DFT results

Q: What does PBEsol give for AgAl<sub>4</sub>Si (P4/mmm)?
A: The shear modulus (Hill average) is 31.02 GPa, the Young's modulus (Hill average) is 82.97 GPa, the elastic constant C11 is 145.7 GPa, the elastic constant C12 is 38.09 GPa, the elastic constant C13 is 67.27 GPa and the elastic constant C33 is 128.3 GPa.

Q: What does MACE-MPA-0 (machine-learned potential) give for MnPd<sub>2</sub>Pt (P4/mmm)?
A: The shear modulus (Hill average) is 65.01 GPa, the Young's modulus (Hill average) is 172.5 GPa, the elastic constant C11 is 214.6 GPa, the elastic constant C12 is 133.7 GPa, the elastic constant C13 is 142.9 GPa and the elastic constant C33 is 228.6 GPa.

Q: What does PET-OMat-S (machine-learned potential) give for Pb<sub>7</sub>SSe<sub>5</sub>Te (R3m)?
A: The shear modulus (Hill average) is 21.88 GPa, the Young's modulus (Hill average) is 55.96 GPa, the elastic constant C11 is 70.68 GPa, the elastic constant C12 is 23.44 GPa, the elastic constant C13 is 33.40 GPa and the elastic constant C33 is 57.64 GPa.

Task: estimate the PBEsol result for LuScTa<sub>2</sub>O<sub>8</sub> (P2).
Answer: shear modulus (Hill average) 63.49 GPa, Young's modulus (Hill average) 168.4 GPa, highest zone-centre vibration of the computed cell 812.4 cm⁻¹, energy of mixing from ScTaO4 and LuTaO4 in the P2/c structure 9.893 meV/atom, Poisson's ratio (Hill average) 0.326 and longitudinal speed of sound in a polycrystal 5.479 km/s

Task: estimate the SevenNet-l3i5 (machine-learned potential) result for Pb2HfNbO6 (R3m).
Answer: shear modulus (Hill average) 51.31 GPa, Young's modulus (Hill average) 136.1 GPa, elastic constant C11 201.3 GPa, elastic constant C12 92.59 GPa, elastic constant C13 103.7 GPa and elastic constant C33 175.5 GPa

Q: What does MACE-MPA-0+D3(BJ) (machine-learned potential) give for SrCaSb (I4/mmm)?
A: The shear modulus (Hill average) is 25.46 GPa, the Young's modulus (Hill average) is 61.58 GPa, the elastic constant C11 is 63.54 GPa, the elastic constant C12 is 21.24 GPa, the elastic constant C13 is 16.01 GPa and the elastic constant C33 is 85.80 GPa.

Q: What does PET-OMat-S (machine-learned potential) give for Rb<sub>4</sub>KH<sub>5</sub> (R-3m)?
A: The shear modulus (Hill average) is 8.83 GPa, the Young's modulus (Hill average) is 20.97 GPa, the elastic constant C11 is 22.72 GPa, the elastic constant C12 is 5.27 GPa, the elastic constant C13 is 5.55 GPa and the elastic constant C33 is 22.19 GPa.

Q: What does MACE-MPA-0 (machine-learned potential) give for Pb<sub>3</sub>Sn<sub>2</sub>SeTe<sub>4</sub> (R-3m)?
A: The shear modulus (Hill average) is 20.23 GPa, the Young's modulus (Hill average) is 51.61 GPa, the elastic constant C11 is 64.15 GPa, the elastic constant C12 is 20.95 GPa, the elastic constant C13 is 30.11 GPa and the elastic constant C33 is 54.78 GPa.

Q: What does PET-OMat-S (machine-learned potential) give for MgScCu<sub>4</sub> (F-43m)?
A: The shear modulus (Hill average) is 43.78 GPa, the Young's modulus (Hill average) is 114.1 GPa, the elastic constant C11 is 143.8 GPa, the elastic constant C12 is 73.18 GPa, the elastic constant C44 is 50.57 GPa and the Poisson's ratio (Hill average) is 0.303.

Task: estimate the SevenNet-0+D3(BJ) (machine-learned potential) result for CaReF<sub>6</sub> (R-3).
Answer: shear modulus (Hill average) 10.77 GPa, Young's modulus (Hill average) 23.63 GPa, elastic constant C11 19.93 GPa, elastic constant C12 -4.15 GPa, elastic constant C13 11.24 GPa and elastic constant C33 33.61 GPa

Q: What does PET-MAD-S 1.6 (machine-learned potential) give for V<sub>4</sub>InSnC<sub>2</sub> (P-6m2)?
A: The shear modulus (Hill average) is 82.60 GPa, the Young's modulus (Hill average) is 207.3 GPa, the elastic constant C11 is 240.3 GPa, the elastic constant C12 is 82.70 GPa, the elastic constant C13 is 96.31 GPa and the elastic constant C33 is 237.0 GPa.

Q: What does PET-OMat-S (machine-learned potential) give for TaV<sub>3</sub>WRu (Imm2)?
A: The shear modulus (Hill average) is 82.15 GPa, the Young's modulus (Hill average) is 218.9 GPa, the highest zone-centre vibration of the computed cell is 302.9 cm⁻¹, the energy of mixing from Ta4WRu and V4WRu in the P4/mmm structure is 33.77 meV/atom, the Poisson's ratio (Hill average) is 0.332 and the longitudinal speed of sound in a polycrystal is 5.304 km/s.

Q: What does MACE-MPA-0+D3(BJ) (machine-learned potential) give for GeBiSe<sub>3</sub> (P-31m)?
A: The shear modulus (Hill average) is 15.22 GPa, the Young's modulus (Hill average) is 39.13 GPa, the elastic constant C11 is 61.31 GPa, the elastic constant C12 is 22.34 GPa, the elastic constant C13 is 15.48 GPa and the elastic constant C33 is 47.88 GPa.

Q: What does PBEsol give for Ta<sub>5</sub>NbAs<sub>2</sub>P<sub>4</sub> (P1)?
A: The shear modulus (Hill average) is 117.0 GPa, the Young's modulus (Hill average) is 295.3 GPa, the highest zone-centre vibration of the computed cell is 411.1 cm⁻¹, the energy of mixing from Nb3AsP2 and Ta3AsP2 in the Fdd2 structure is -0.825 meV/atom, the Poisson's ratio (Hill average) is 0.262 and the longitudinal speed of sound in a polycrystal is 5.739 km/s.

Task: estimate the PBEsol result for AcCuSeO<sub>6</sub> (P312).
Answer: shear modulus (Hill average) 52.00 GPa, Young's modulus (Hill average) 138.5 GPa, elastic constant C11 225.9 GPa, elastic constant C12 113.7 GPa, elastic constant C13 92.68 GPa and elastic constant C33 194.7 GPa

Task: estimate the SevenNet-l3i5 (machine-learned potential) result for TiCuGeSi (P4/nmm).
Answer: shear modulus (Hill average) 56.76 GPa, Young's modulus (Hill average) 148.6 GPa, elastic constant C11 183.8 GPa, elastic constant C12 98.32 GPa, elastic constant C13 103.3 GPa and elastic constant C33 190.2 GPa

Task: estimate the PBEsol result for Pt<sub>2</sub>AgS<sub>3</sub> (P-3m1).
Answer: shear modulus (Hill average) 25.15 GPa, Young's modulus (Hill average) 67.95 GPa, elastic constant C11 143.3 GPa, elastic constant C12 62.96 GPa, elastic constant C13 54.21 GPa and elastic constant C33 84.19 GPa

Q: What does PET-OMAD-S (machine-learned potential) give for Zr<sub>2</sub>InSn (P4/mmm)?
A: The shear modulus (Hill average) is 36.83 GPa, the Young's modulus (Hill average) is 98.70 GPa, the elastic constant C11 is 171.3 GPa, the elastic constant C12 is 61.14 GPa, the elastic constant C13 is 79.44 GPa and the elastic constant C33 is 143.0 GPa.

Q: What does PET-OMat-S (machine-learned potential) give for HfAuGa (F-43m)?
A: The shear modulus (Hill average) is 49.08 GPa, the Young's modulus (Hill average) is 130.0 GPa, the elastic constant C11 is 169.5 GPa, the elastic constant C12 is 100.5 GPa, the elastic constant C44 is 62.13 GPa and the Poisson's ratio (Hill average) is 0.325.

Task: estimate the MACE-MPA-0 (machine-learned potential) result for BaBe2Sb2 (I4/mmm).
Answer: shear modulus (Hill average) 10.04 GPa, Young's modulus (Hill average) 28.43 GPa, elastic constant C11 101.9 GPa, elastic constant C12 26.68 GPa, elastic constant C13 45.07 GPa and elastic constant C33 68.40 GPa

Q: What does MACE-MPA-0 (machine-learned potential) give for Ti<sub>4</sub>MoPd (P4/mmm) (remark: doubtful: the cell is unstable against strain in DFT)?
A: The shear modulus (Hill average) is 30.65 GPa, the Young's modulus (Hill average) is 85.85 GPa, the elastic constant C11 is 179.1 GPa, the elastic constant C12 is 103.7 GPa, the elastic constant C13 is 130.7 GPa and the elastic constant C33 is 234.1 GPa.

Q: What does PET-OMAD-S (machine-learned potential) give for Ta<sub>3</sub>V<sub>3</sub>CN<sub>2</sub> (P3m1)?
A: The shear modulus (Hill average) is 97.59 GPa, the Young's modulus (Hill average) is 257.9 GPa, the elastic constant C11 is 419.1 GPa, the elastic constant C12 is 131.0 GPa, the elastic constant C13 is 166.3 GPa and the elastic constant C33 is 404.1 GPa.

Task: estimate the MACE-MPA-0 (machine-learned potential) result for RhInSn (Ima2).
Answer: shear modulus (Hill average) 41.40 GPa, Young's modulus (Hill average) 107.8 GPa, highest zone-centre vibration of the computed cell 164.1 cm⁻¹, energy of mixing from RhSn2 and RhIn2 in the I4/mcm structure 13.48 meV/atom, Poisson's ratio (Hill average) 0.301 and longitudinal speed of sound in a polycrystal 3.963 km/s

Task: estimate the MACE-MPA-0+D3(BJ) (machine-learned potential) result for HfSe<sub>2</sub>IBr (C2).
Answer: shear modulus (Hill average) 15.76 GPa, Young's modulus (Hill average) 39.17 GPa, highest zone-centre vibration of the computed cell 287.4 cm⁻¹, energy of mixing from HfSe2I2 and HfSe2Br2 in the C2/m structure 9.936 meV/atom and Poisson's ratio (Hill average) 0.243

Q: What does PET-MAD-S 1.6+D3(BJ) (machine-learned potential) give for BaZnOTe (Cmcm)?
A: The shear modulus (Hill average) is 32.04 GPa, the Young's modulus (Hill average) is 79.26 GPa, the Poisson's ratio (Hill average) is 0.237, the longitudinal speed of sound in a polycrystal is 3.845 km/s, the transverse speed of sound in a polycrystal is 2.258 km/s and the elastic Debye temperature is 262.5 K.

Task: estimate the HSE06 result for Cs<sub>2</sub>RhF<sub>5</sub> (P4/mmm).
Answer: shear modulus (Hill average) 13.45 GPa, Young's modulus (Hill average) 34.01 GPa, elastic constant C11 34.36 GPa, elastic constant C12 7.82 GPa, elastic constant C13 12.03 GPa and elastic constant C33 117.4 GPa

Q: What does PET-MAD-S 1.6 (machine-learned potential) give for ZnC4H4Se2S2 (C2)?
A: The shear modulus (Hill average) is 9.95 GPa, the Young's modulus (Hill average) is 25.00 GPa, the highest zone-centre vibration of the computed cell is 3052 cm⁻¹, the energy of mixing from ZnC4H4S4 and ZnC4H4Se4 in the C2 structure is 2.9 meV/atom, the Poisson's ratio (Hill average) is 0.257 and the longitudinal speed of sound in a polycrystal is 3.542 km/s.

Q: What does MACE-MPA-0 (machine-learned potential) give for ZrVCo (Imma)?
A: The shear modulus (Hill average) is 49.03 GPa, the Young's modulus (Hill average) is 133.0 GPa, the highest zone-centre vibration of the computed cell is 212.2 cm⁻¹, the Poisson's ratio (Hill average) is 0.356, the longitudinal speed of sound in a polycrystal is 5.464 km/s and the transverse speed of sound in a polycrystal is 2.581 km/s.

Task: estimate the PBEsol result for K<sub>6</sub>O<sub>2</sub>Te (P-31m).
Answer: shear modulus (Hill average) 6.68 GPa, Young's modulus (Hill average) 17.42 GPa, elastic constant C11 25.28 GPa, elastic constant C12 11.99 GPa and elastic constant C13 9.65 GPa

Q: What does SevenNet-0 (machine-learned potential) give for BaRh<sub>3</sub>B<sub>2</sub> (P6/mmm)?
A: The shear modulus (Hill average) is 54.17 GPa, the Young's modulus (Hill average) is 145.5 GPa, the elastic constant C11 is 215.4 GPa, the elastic constant C12 is 110.2 GPa, the elastic constant C13 is 124.0 GPa and the elastic constant C33 is 254.7 GPa.

Q: What does PET-OMat-S (machine-learned potential) give for MgRuIrGe (F-43m)?
A: The shear modulus (Hill average) is 83.48 GPa, the Young's modulus (Hill average) is 218.0 GPa, the elastic constant C11 is 310.5 GPa, the elastic constant C12 is 125.6 GPa, the elastic constant C44 is 77.98 GPa and the Poisson's ratio (Hill average) is 0.306.

Task: estimate the PET-MAD-S 1.6 (machine-learned potential) result for MgGeN<sub>2</sub> (R-3m) (remark: doubtful: the cell is unstable against strain in DFT).
Answer: shear modulus (Hill average) 26.55 GPa, Young's modulus (Hill average) 72.43 GPa, elastic constant C11 138.3 GPa, elastic constant C12 39.85 GPa, elastic constant C13 33.10 GPa and elastic constant C33 378.3 GPa